We ran RPBE at r2SCAN's lattice on the Al–Al complex (Al_La–Al_La) in hexagonal lanthanum(III) oxide (charge 0, Ci but nearly C2h symmetry, local vibrational mode: the highest of 7) (remark: its lab check passed, but had no case like this) and found that its mode frequency (harmonic) is 707 cm-1.
When the band of the Ru-C stretch of CH2 bonded to C and Ru (mixed with the skeletal bend at C bonded to three C and Ru; 2 modes per cell) at the reacting site after the step O-H* + Ru(EtCp)(dmpd) → O-Ru(dmpd)* + EtCpH (dmpd = 2,4-dimethylpentadienyl) on α-cristobalite SiO2(101) slab bearing 4.9 single silanols (≡Si-OH) per square nanometer of surface (computational cell 1.6 nm² in area) is calculated with r2SCAN+rVV10 (remark: such values missed their lab check in r2SCAN+rVV10; the product may have lower forms), the mean harmonic wavenumber weighted by IR intensity is 485 cm-1 and the harmonic vibrational frequency upon H-to-D isotopic substitution is 453 cm-1.
We ran rev-vdW-DF2 on the band of the torsion of OH bonded to Ga (one mode per cell) at the reacting site after the step O-H* + SiMe3(NMe2) → O-SiMe3* + HNMe2 on GaAs(110), with one OH on each top Ga and one H on each top As (1.4 nm² cell) (remark: the product may have lower forms) and found that its harmonic normal-mode frequency is 387 cm-1.
We ran r2SCAN+rVV10 on the band of the rock of NH2 bonded to Si (mixed with the antisymmetric Si-N stretch of NH bonded to two Si; the 3rd highest in wavenumber of 3 such; one mode per cell) at the reacting site before the step N-H* + N-Hf(NH2)3* → (N)2Hf(NH2)2* + NH3 (earlier: HfCl4 binds at N-H and loses Cl as HCl, then NH3 replaces the grafted group's Cl with NH2, releasing HCl (three times)) on β-Si3N4(0001) surface terminated with 6.0 NH2 and 6.0 NH per nm² (computational cell 1.5 nm² in area) (remark: such values missed their lab check in r2SCAN+rVV10; less sure, as it couples to atoms that were held) and found that its harmonic normal-mode frequency is 878 cm-1 and its harmonic vibrational frequency upon H-to-D isotopic substitution is 707 cm-1.
We ran DFT (PBEsol) on the band of the Ir-Si stretch of Si bonded to Ir and three Si (mixed with the motion of the slab's own bonds; one mode per cell) at the reacting site after the step Si-H* + Ir(acac)3 → Si-Ir(acac)2* + Hacac on Si(100)-(2×1), with one H on each dimer atom (1.2 nm² cell) (remark: the product may have lower forms; less sure, as it couples to atoms that were held) and found that its harmonic normal-mode frequency is 406 cm-1.
When the Si–vacancy complex (Si_Ga–v_Ga) in zinc-blende gallium monophosphide (charge 0, Cs symmetry, local vibrational mode: the 3rd highest of 4) is calculated with RPBE at r2SCAN's lattice (remark: the ground state's spin is unsure), the ω_harm (64-site cell, 1 k-point) is 436 cm-1.
When the Al–C complex (Al_Ge–C_Ge) in diamond-cubic germanium (at the measured lattice, charge -1, C3v symmetry, local vibrational mode: the 2nd highest of 4, 2-fold degenerate) is calculated with DFT (PBEsol), the ω_harm (64-site cell, 1 k-point) is 522 cm-1.
When the Ga–Si complex (Ga_Zr–Si_Zr) in monoclinic zirconium oxide (charge -1, C1 symmetry, local vibrational mode: the highest of 3) is calculated with RPBE at r2SCAN's lattice (remark: its lab check passed, but had no case like this), the mode frequency (harmonic) is 860 cm-1.
When the Sn–H complex (Sn_In–H_i) in zinc-blende indium monophosphide (space group F-43m, no. 216) (charge 0, C3v symmetry, local vibrational mode: the 2nd highest of 4, a bend or wag of H across its bond to P, 2-fold degenerate) is calculated with HSE06 at r2SCAN's lattice, the ω_harm (64-site cell, 1 k-point) is 779 cm-1.
We ran DFT (PBEsol) on the band of the antisymmetric deformation of CH3 bonded to C (2 modes per cell) at the reacting site before the step Et* + H* → C2H6 (earlier: C2H6 dissociates at a bond to H) on pristine Ir(111) (computational cell 1.0 nm² in area) (remark: such values missed their lab check in r2SCAN+rVV10) and found that its mean harmonic wavenumber weighted by IR intensity is 1346 cm-1.
When a gain peak (mostly the wag of CH2 bonded to two C) in the infrared difference spectrum (after less before, reacting groups only, field normal to the surface, 20 cm-1 line width) of the step O-H* + Ru(EtCp)2 → O-Ru(EtCp)* + EtCpH on hydroxylated α-Al2O3(0001), with 15.3 bridging OH per nm² (1.4 nm² cell) is calculated with r2SCAN+rVV10 (remark: such values missed their lab check in r2SCAN+rVV10; the product may have lower forms), the harmonic normal-mode frequency is 1329 cm-1.
We ran HSE06 at r2SCAN's lattice on the B–Ti complex (B_Si–Ti_Hf) in hafnon (hafnium(IV) silicate) (charge -1, C2v symmetry, local vibrational mode: the highest of 4, in a phonon gap) (remark: its lab check passed, but had no case like this) and found that its mode frequency (harmonic) is 862 cm-1.
When the band of the bend of OH bonded to two Hf (the 3rd highest in wavenumber of 3 such; one mode per cell) at the reacting site before the step O-H* + HfCp2Cl2 → O-Hf(C5H5)2Cl* + HCl on hydroxylated m-HfO2(-111) (2.3 terminal OH and 2.3 μ-OH per nm²) (computational cell 1.3 nm² in area) is calculated with r2SCAN+rVV10 (remark: such values missed their lab check in r2SCAN+rVV10; other bonds also changed, which the equation doesn't show; less sure, as it couples to atoms that were held), the harmonic normal-mode frequency is 554 cm-1 and the harmonic vibrational frequency upon H-to-D isotopic substitution is 426 cm-1.
We ran r2SCAN meta-GGA on As on B's site next to C on As's site in cubic BAs (space group F-43m) (charge -1, C3v symmetry, local vibrational mode: the 2nd highest of 4, mostly of atoms other than the defect's C, 2-fold degenerate, in a phonon gap) (remark: its lab check passed, but had no case like this; the cell may be too small; may depend on the cell's size and k-points) and found that its mode frequency (harmonic) is 575 cm-1.
When Zr on Al's site next to interstitial H in wurtzite AlN (space group P63mc) (charge 0, Cs symmetry, local vibrational mode: the 2nd highest of 3) is calculated with RPBE at r2SCAN's lattice, the mode frequency (harmonic) is 1432 cm-1.
We ran DFT (PBEsol) on the band of the rock of CH3 bonded to C (the 3rd highest in wavenumber of 4 such; 2 modes per cell) at the reacting site before the step ZnEt* → Zn* + Et* (earlier: ZnEt2 dissociates at its bond to Et) on pristine Ru(0001) (computational cell 1.0 nm² in area) (remark: such values missed their lab check in r2SCAN+rVV10) and found that its mean harmonic wavenumber weighted by IR intensity is 977 cm-1.